Computed values

formula, system, functional, remark, Zn 1s XPS binding energy shift (initial-state approximation) referenced to the mean of all Zn sites in the defect-free film [eV], defect-induced initial-state shift in the Zn 1s binding energy of the same atom [eV]
amorphous Ga-Zn oxide (Ga:Zn = 1:5), "Zn atom (bonded to 5 O; to 4 O without the defect; 3.67 Å from the defect) at interstitial H (charge -1; as H on metal; nearest metals Zn at 1.6 Å, Zn at 1.7 Å, Zn at 2.7 Å, Zn at 2.9 Å and Zn at 3.0 Å)", DFT (r2SCAN), "not checked against measurements; a learned potential made the glass; usually not the lowest form at this charge; includes a lasting rearrangement of the glass; without the cell's charged background, about 0.2 eV higher per unit of positive charge; with the core hole its sign may differ", -0.36, -0.52
amorphous Ga-Zn mixed oxide with a molar Ga-to-Zn ratio of 1:1, "Zn atom (bonded to 3 O and 1 H; to 4 O without the defect; 1.88 Å from the defect) at an O vacancy holding one H (charge -1; as H on metal; the missing O was bonded to 1 Ga and 2 Zn; nearest metals Ga at 1.7 Å, Zn at 2.0 Å, Zn at 2.3 Å, Zn at 2.8 Å and Ga at 3.6 Å)", DFT (r2SCAN), "not checked against measurements; a learned potential made the glass; it may ionize in a larger cell; metals trap two of the electrons; without the cell's charged background, about 0.2 eV higher per unit of positive charge; with the core hole its sign may differ", 0.34, 1.15